Computed values

Within r2SCAN+rVV10, C14H14CuIN2O2 in Pc is found to have a n(N 2p) per atom summed over filled states of 3.2, an occupied N 2p band centre relative to the VBM of -5.69 eV, a n(H 1s) per atom summed over filled states of 0.6, an occupied H 1s band centre relative to the VBM of -6.69 eV, a n(Cu 3d) per atom summed over filled states of 9.7 and an occupied Cu 3d band centre relative to the VBM of -1.11 eV. Within r2SCAN+rVV10, Rb6NbI12 in R-3 is found to have a n(Rb 4p) per atom summed over filled states of 6.0, a normalized first moment of the occupied Rb 4p projected density of states about EF of -10.04 eV, a n(Nb 4d) per atom summed over filled states of 3.8, a n(I 5p) per atom summed over filled states of 5.4 and a normalized first moment of the occupied I 5p projected density of states about EF of -1.34 eV. Within DFT (r2SCAN), KCOF3 in P21/c is found to have a n(F 2p) per atom summed over filled states of 5.4 and an occupied F 2p band centre relative to the VBM of -3.80 eV. Within r2SCAN+rVV10, RbLiPbBr4 in P21/m is found to have a n(Rb 4p) per atom summed over filled states of 6.0, an occupied Rb 4p band centre relative to the VBM of -9.41 eV, a n(Pb 6s) per atom summed over filled states of 2.0, an occupied Pb 6s band centre relative to the VBM of -6.36 eV, a n(Pb 6p) per atom summed over filled states of 1.3 and a n(Br 4p) per atom summed over filled states of 5.6. Within DFT (r2SCAN), MgZn3O4 in Cm is found to have a n(Zn 3d) per atom summed over filled states of 9.9, an occupied Zn 3d band centre relative to the VBM of -4.43 eV, a n(O 2p) per atom summed over filled states of 5.4 and an occupied O 2p band centre relative to the VBM of -2.74 eV. Cs3CrF7 in Pbam was studied in r2SCAN+U, where its n(Cs 5p) per atom summed over filled states equals 6.0, its occupied Cs 5p band centre relative to the VBM equals -5.62 eV, its n(Cr 3d) per atom summed over filled states equals 3.7, its occupied Cr 3d band centre relative to the VBM equals -3.45 eV, its n(F 2p) per atom summed over filled states equals 5.6 and its occupied F 2p band centre relative to the VBM equals -2.77 eV. Within r2SCAN+rVV10, RhBi3 in Pnma is found to have a n(Rh 4d) per atom summed over filled states of 8.4, a normalized first moment of the occupied Rh 4d projected density of states about EF of -2.70 eV, a n(Bi 6s) per atom summed over filled states of 1.9, a normalized first moment of the occupied Bi 6s projected density of states about EF of -10.96 eV, a n(Bi 6p) per atom summed over filled states of 3.0 and a normalized first moment of the occupied Bi 6p projected density of states about EF of -3.00 eV. Within r2SCAN+rVV10, C14H15BrClN3O3 in P-1 is found to have a n(N 2p) per atom summed over filled states of 2.9, an occupied N 2p band centre relative to the VBM of -5.79 eV, a n(Br 4p) per atom summed over filled states of 4.9, an occupied Br 4p band centre relative to the VBM of -3.44 eV, a n(Cl 3p) per atom summed over filled states of 5.0 and an occupied Cl 3p band centre relative to the VBM of -4.38 eV. Within DFT (r2SCAN), PaCuGeO in P4/nmm is found to have a n(Pa 6d) per atom summed over filled states of 2.2, a normalized first moment of the occupied Pa 6d projected density of states about EF of -4.79 eV, a n(Pa 5f) per atom summed over filled states of 1.7, a normalized first moment of the occupied Pa 5f projected density of states about EF of -2.16 eV, a n(Cu 3d) per atom summed over filled states of 9.7 and a normalized first moment of the occupied Cu 3d projected density of states about EF of -3.48 eV. Ni2Cu3Zn4 in C2/m was studied in DFT (r2SCAN), where its n(Ni 3d) per atom summed over filled states equals 9.1, its normalized first moment of the occupied Ni 3d projected density of states about EF equals -1.65 eV, its n(Cu 3d) per atom summed over filled states equals 9.8, its normalized first moment of the occupied Cu 3d projected density of states about EF equals -3.34 eV, its n(Zn 3d) per atom summed over filled states equals 10 and its normalized first moment of the occupied Zn 3d projected density of states about EF equals -7.66 eV. Within r2SCAN+U, NiRhNbO6 in P42nm is found to have a n(Ni 3d) per atom summed over filled states of 8.1, an occupied Ni 3d band centre relative to the VBM of -2.88 eV, a n(Rh 4d) per atom summed over filled states of 6.7, an occupied Rh 4d band centre relative to the VBM of -3.88 eV, a n(Nb 4d) per atom summed over filled states of 2.5 and an occupied Nb 4d band centre relative to the VBM of -4.34 eV. V4AuGeN2 in P-6m2 was studied in DFT (r2SCAN), where its n(V 3d) per atom summed over filled states equals 3.8, its normalized first moment of the occupied V 3d projected density of states about EF equals -2.59 eV, its n(Au 5d) per atom summed over filled states equals 9.6, its normalized first moment of the occupied Au 5d projected density of states about EF equals -4.79 eV, its n(Ge 4s) per atom summed over filled states equals 1.5 and its normalized first moment of the occupied Ge 4s projected density of states about EF equals -9.20 eV.